DFT results

| Formula | Symmetry | Case | Theory | Remark | Result |
|---|---|---|---|---|---|
| TiN | Fm-3m | cleavage through a sheet of Hf on Ti sites in the (100) plane, Hf sheet, 2.79 per nm² or 1 per 4 primitive cells of the plane, charge-balanced cell, separation between atomic planes 2.12 Å apart, outermost atoms Ti and N on either side | r²SCAN | - | rigid decohesion energy at an opening of 0.25 Å 0.454 J/m2; rigid decohesion energy at an opening of 0.38 Å 0.840 J/m2; rigid decohesion energy at an opening of 0.45 Å 1.052 J/m2; rigid decohesion energy at an opening of 0.65 Å 1.615 J/m2; rigid decohesion energy at an opening of 0.9 Å 2.175 J/m2; rigid decohesion energy at an opening of 1.4 Å 2.798 J/m2 |
| Rh | Fm-3m | cleavage through a sheet of interstitial He in the (111) plane, 4.0 He per nm² or 1 per 4 primitive cells of the plane, neutral cell, cut between atomic planes 2.19 Å apart | r²SCAN | r2SCAN probably overstates the clean faces' magnetism | rigid decohesion energy at an opening of 0.25 Å 0.219 J/m2; rigid decohesion energy at an opening of 0.45 Å 0.539 J/m2; rigid decohesion energy at an opening of 0.65 Å 0.872 J/m2; rigid decohesion energy at an opening of 0.9 Å 1.246 J/m2; rigid decohesion energy at an opening of 1.4 Å 1.784 J/m2; rigid decohesion energy at an opening of 2.2 Å 2.207 J/m2 |